When trigonal RbCaUCl$_{6}$ (P$\bar{3}$1c) is calculated with r2SCAN+U, the electron mass (in the ab plane) is 8.0 m_e.
When orthorhombic PtSn(NH$_{3}$)$_{4}$Cl$_{6}$ (Cmce) is calculated with r2SCAN+rVV10, the energy above hull is 33 meV/atom, the cohesive energy is 3.42 eV/atom, the density is 2.99 g/cm³ and the formation energy with spin-orbit coupling is -0.724 eV/atom.
When BaYPd4In2 (P-6m2) is calculated with r2SCAN, the permittivity at 633 nm (ε1) is -3.3 and the permittivity at 633 nm (ε2) is 8.9.
We ran r2SCAN+U on tetragonal Nd$_{2}$NiO$_{4}$ (P4$_{2}$/ncm) and found that its net moment without 4f moments is 0.00 μB per formula unit.
When monoclinic Ba$_{6}$PdN$_{2}$ (C2/m) is calculated with r2SCAN+rVV10, the volume is 40.3 Å³/atom.
We ran r2SCAN on rhombohedral Y$_{2}$Rh$_{3}$Cu (R$\bar{3}$m) and found that its plasma frequency is 4.02 eV, its rms Fermi velocity is 3.76 ×10⁵ m/s, its resistivity times mean free path is 12.2 ×10⁻¹⁶ Ω m², its lowest plasma frequency is 4.00 eV, its highest plasma frequency is 4.07 eV and its resistivity times mean free path along best axis is 12.2 ×10⁻¹⁶ Ω m².
When C6H4N4S3 (P21/c) is calculated with r2SCAN+rVV10, the electrons per atom (filled shells, S 3p) is 3.8 and the band centre from the valence band top (filled shells, S 3p) is -3.33 eV.
We ran r2SCAN on orthorhombic LiCu$_{2}$O$_{3}$ (Pmmn) and found that its electrons per atom (filled shells, Cu 3d) is 9.1, its band centre from the Fermi level (filled shells, Cu 3d) is -3.01 eV, its electrons per atom (filled shells, O 2p) is 5.1 and its band centre from the Fermi level (filled shells, O 2p) is -3.95 eV.